{"formula": "LaAsTe", "sg": "Pnma, No. 62", "case": "(101) facet", "xc": "r2SCAN+D4", "surface formation energy [J/m²]": 0.8}
{"formula": "ordered Ga₀.₅Al₀.₅Sb", "sg": "P4̄m2, No. 115", "xc": "HSEsol", "theoretical smallest direct gap [eV]": 1.24, "bandgap calculated with spin–orbit coupling (SOC) [eV]": 0.82, "crystal density [g cm⁻³]": 4.97, "energy above the convex hull of competing phases [meV per atom]": 4}